First-principles data

Formula, Symmetry, Case, Theory, Electronic DOS in a window of about ±0.4 eV centered on the Fermi energy [states/eV per atom]
Pt₅NiGe₃, Cm, "neutral Ge-on-Pt antisite defect (site 3 of 3), supercell size: 27 atoms", DFT-HSE06, 0.202